{"compound": "V2TiC3", "space_group": "P-3m1, trigonal", "method": "r²SCAN", "room-temperature resistivity [μΩ·cm]": 49.0}
{"compound": "V2NH", "space_group": "P-3m1", "method": "r²SCAN", "room-temperature resistivity [μΩ·cm]": 22.6}
{"compound": "β-brass (CuZn)", "space_group": "Pm-3m", "method": "r²SCAN", "room-temperature resistivity [μΩ·cm]": 3.9, "experiment": "resistivity 5 μΩ cm"}